Simulation summary

We ran r2SCAN+rVV10 on K$_{3}$Sm$_{3}$NpS$_{8}$ (R-3m) and found that its Np-site m$_{spin}$ magnitude (incl. SOC, excl. 4f moments) is 2.77 μ_B.